Compound	Case	Method	Remark	Work function [eV]	Change in work function from the unmodified surface [eV]
initially clean Al(110) after adsorption of 13.3 Br atoms per nm²	0.90 nm² cell	rev-vdW-DF2//r2SCAN+rVV10	a rebuilt layer, which a real surface needn't reach; r2SCAN+rVV10 missed its lab check on level shifts	5.58	1.33